DFT results

r2SCAN gives Pd6CuZn2 (P42/mnm) a formation energy from the elements of -0.35 eV atom⁻¹.